| Crystal | Functional | Calculated band gap E_g [eV] |
|---|---|---|
| schafarzikite-type zinc antimonite | DD-r²SCANH with spin-orbit coupling | 4.36 |